Task: estimate the TM result for Y3PdNiCuSi3 [P-6].
Answer: density of states N(E) averaged over approximately E_F ± 0.2 eV 0.315 states/eV per atom